- Ti3TlN(110) slab (space group Pm-3m): PBEsol work function Φ 3.78 eV
- Ge$_{3}$Te$_{4}$ (space group #166), (01$\bar{1}$5) surface: r2SCAN+D4 work function Φ 4.60 eV